Within WC, Hf on the Zr site (Hf<sub>Zr</sub>) (next to 6 Au and 4 Pt) in tetragonal Au<sub>3</sub>PtZr<sub>2</sub> [No. 99] (1 in 8) is found to have a density of states within about 0.4 eV of the Fermi energy of 0.408 states/eV per atom.

Within DFT-r2SCAN, a (110)-oriented surface of cubic CuRhYLa [No. 216] (7.4 Å film) is found to have a surface energy per unit area of 0.99 J/m^2.